First-principles data

compound & space group & case & functional & remark & result & lab value \\
\hline
Ga4BSb5 & Imm2 & - & DFT-PBEsol & doubtful: the gap is so narrow that the bands may be crossed or inverted & calculated smallest direct gap 0.055 eV & - \\
tetragonal Co$_{2}$MnPt & P4/mmm & - & DFT-HSE06 & - & magnetic moment 2.13 μB per atom & - \\
tetragonal CHfN$_{3}$V$_{3}$ & I4mm & on the lattice of Ti3HfCN3 & DFT-r2SCAN & - & density of states within about 0.2 eV of the Fermi level 0.598 states/eV per atom; spin polarisation near the Fermi level 52.42 %; largest spin moment on one atom 1.232 μB & - \\
tetragonal B$_{7}$NP$_{6}$ & I-4m2 & - & PET-MAD-S 1.6 (machine-learned potential) & - & lowest optical phonon at the zone centre (negative if imaginary) 13.22 cm⁻¹ & - \\
Ba2TlSbO6 & I4/m & - & DFT-r2SCAN & - & formation energy -2.11 eV per atom & - \\
rhombohedral F$_{7}$Na$_{3}$Ti & R3m & - & DFT-PBEsol & doubtful & hole mass (harmonic mean over directions) 3.858 m_e & - \\
tetragonal PbYZr & P4/nmm & - & r²SCAN+rVV10 & - & calculated band gap 0.00 eV & - \\
monoclinic AsF$_{4}$K & C2 & +1.5% biaxial strain in the (001) plane, other dimensions held & DFT-PBEsol & - & static dielectric constant 7.5 & - \\
rhombohedral AuNi$_{5}$Sn$_{6}$ & R-3 & -2.25% biaxial strain in the (0001) plane & DFT-r2SCAN & - & lowest optical phonon at the zone centre (negative if imaginary) 66.33 cm⁻¹ & - \\
tetragonal Mg$_{2}$PdY$_{3}$ & P4/mmm & - & DFT (LDA) & doubtful: it includes the strain energy of another functional's geometry & formation energy -0.34 eV per atom & - \\
monoclinic Cl$_{4}$Ga$_{2}$HgPb & C2/m & - & DFT-PBEsol & - & hole mass (harmonic mean over directions) 0.506 m_e; shear modulus (Hill average) 8.76 GPa; Young's modulus (Hill average) 23.21 GPa; Poisson's ratio (Hill average) 0.326; longitudinal speed of sound in a polycrystal 2.490 km/s & - \\
tetragonal indium bismuthide & P4/nmm & - & r²SCAN+rVV10 & doubtful & mean Fermi velocity 7.113 10⁵ m/s & - \\
trigonal CdTe$_{4}$Zn$_{3}$ & P3m1 & - & DFT-r2SCAN & - & density 5.634 g/cm³; mean distance to the nearest neighbour 2.670 Å; lattice constant a 4.386 Å; lattice constant c 14.49 Å; mean distance from the Te site to its 4 nearest neighbours 2.698 Å & - \\
tetragonal SbSc$_{2}$Se & P4/mmm & - & DFT-HSE06 & - & elastic constant C13 27.62 GPa; elastic constant C33 182.1 GPa; elastic constant C44 35.87 GPa; Poisson's ratio (Hill average) 0.243; longitudinal speed of sound in a polycrystal 5.228 km/s; transverse speed of sound in a polycrystal 3.044 km/s & - \\
rhombohedral CrInO$_{2}$ & R-3m & +1.5% biaxial strain in the (11-20) plane, other dimensions held & optB88-vdW & doubtful & spin polarisation near the Fermi level 63.91 % & - \\
Nb6CN5 & P-3m1 & - & DFT-HSE06 & - & formation energy -0.99 eV per atom & - \\
triclinic lithium persulfide & P-1 & - & DFT-r2SCAN & - & lattice constant a 4.147 Å; lattice constant b 4.283 Å; lattice constant c 5.044 Å; density 1.811 g/cm³; mean distance to the nearest neighbour 2.294 Å; mean distance from S to its nearest neighbour 2.137 Å & - \\
trigonal O$_{6}$SnTeZn & P312 & - & MACE-MPA-0 (machine-learned potential) & - & elastic constant C44 28.82 GPa; Poisson's ratio (Hill average) 0.333; longitudinal speed of sound in a polycrystal 5.310 km/s; transverse speed of sound in a polycrystal 2.660 km/s; elastic Debye temperature 384.6 K & - \\
As2S5 & Fdd2 & - & DFT-PBEsol & - & formation energy -0.07 eV per atom & As2S5 (amorphous): formation enthalpy = -146 kJ/mol (298.15 K) \\
Lu5InWO12 & P1 & - & DFT-r2SCAN & - & volume 12.7 Å³ per atom & - \\
tetragonal AuGaNSr & P4/nmm & - & PET-MAD-S 1.6 (machine-learned potential) & - & shear modulus (Hill average) 18.69 GPa; Young's modulus (Hill average) 51.99 GPa; elastic constant C11 83.35 GPa; elastic constant C12 71.75 GPa; elastic constant C13 73.51 GPa; elastic constant C33 128.3 GPa & - \\
orthorhombic PbSeSn$_{3}$Te$_{3}$ & Amm2 & - & DFT-r2SCAN & doubtful: the cells may differ in a second way, such as a distortion that only some of them made, so their differences needn't come from the stated change & highest zone-centre vibration of the computed cell 136.2 cm⁻¹ & - \\
tetragonal CdHgSe$_{4}$Zn$_{2}$ & I-4 & - & GAM & - & volume 28.2 Å³ per atom & - \\
tetragonal AuGa$_{2}$La$_{3}$ & P4/mmm & - & DFT-PBEsol & without LO-TO splitting & highest zone-center phonon 134 cm⁻¹ & - \\
MgTiN2 & Pmmn & - & DFT-PBEsol & doubtful & electron effective mass 0.33 electron masses & - \\
NbIr2 & I41/amd & - & PET-OMat-S (machine-learned potential) & - & volume 16.3 Å³ per atom & - \\
cubic Cu$_{4}$InSn & F-43m & - & DFT-r2SCAN & - & volume 15.0 Å³ per atom & - \\
triclinic KScSeTe & P1 & - & TM & - & volume 28.7 Å³ per atom & - \\
trigonal GeSi$_{5}$Sn$_{2}$ & P3m1 & -0.8% biaxial strain in the (0001) plane & DFT-r2SCAN & - & lowest optical phonon at the zone centre (negative if imaginary) 49.30 cm⁻¹ & - \\
ZnAl2SnO6 & P-3m1 & on the lattice of CdAl2SnO6 & HSEsol & - & calculated smallest direct gap 0.447 eV & - \\
Rb5ClI4 & Immm & - & RS-DDH & - & calculated band gap 6.38 eV & - \\
orthorhombic NbTi$_{5}$ & Cmmm & - & DFT-HSE06 & - & calculated band gap 0.00 eV & - \\